gas-phase dissociation ZrCl2(OEt)⁺ → ZrCl(OEt)⁺ + Cl; ωB97M-V//ωB97X-D3(BJ) (remark: not checked against measurements); energy of dissociation at 0 K: 4.66 eV
Ti(OH)⁻ + O dissociation channel of isolated TiO(OH)⁻; ωB97M-V//ωB97X-D3(BJ) (remark: not checked against measurements; a ground state's spin is unsure); energy of dissociation at 0 K: 7.06 eV
O⁻ formation from gas-phase MoO<sub>2</sub>⁻ by neutral loss of MoO; ωB97M-V//ωB97X-D3(BJ) (remark: not checked against measurements); energy of dissociation at 0 K: 6.87 eV
F⁻ formation from gas-phase PF<sub>3</sub>⁻ by neutral loss of PF<sub>2</sub>; ωB97M-V//ωB97X-D3(BJ) (remark: not checked against measurements; the ion is at best metastable); energy of dissociation at 0 K: 1.96 eV
dissociation of Ga(OH)<sub>3</sub>⁺ into Ga(OH)<sub>2</sub> and OH⁺ in the gas phase; ωB97M-V//ωB97X-D3(BJ) (remark: not checked against measurements); energy of dissociation at 0 K: 6.37 eV
gas-phase dissociation Ti(OEt)3⁻ → Ti(OEt)2 + OEt⁻; ωB97M-V//ωB97X-D3(BJ) (remark: not checked against measurements); energy of dissociation at 0 K: 3.11 eV
MoOF⁻ + F dissociation channel of isolated MoOF<sub>2</sub>⁻; ωB97M-V//ωB97X-D3(BJ) (remark: not checked against measurements); energy of dissociation at 0 K: 5.93 eV
the gas-phase dissociation BaH2⁻ → BaH + H⁻; ωB97M-V//ωB97X-D3(BJ) (remark: not checked against measurements); energy of dissociation at 0 K: 2.28 eV